{"compound": "IrCo3Si8", "space_group": "Cmmm", "method": "LDA", "electronic density of states near the Fermi level (within about 0.4 eV) [states/eV per atom]": 0.347}